We ran r2SCAN+rVV10 on La<sub>3</sub>SeS<sub>3</sub> (space group R-3, No. 148) and found that its V/N is 27 Å3/atom.
We ran HSE06 on SnCl<sub>4</sub>·3H<sub>2</sub>O (space group P2<sub>1</sub>/c, No. 14) and found that its theoretical E<sub>g</sub> is 4.9 eV.